Calculations on Nb12Zn3Sn (Pmmm) with r2SCAN meta-GGA yield a density of electronic states at εF of 1.06 per eV per atom.
With r2SCAN meta-GGA, we obtain for Sr2CaZn3Sn4 (P-4m2) a density of electronic states at εF of 0.20 per eV per atom.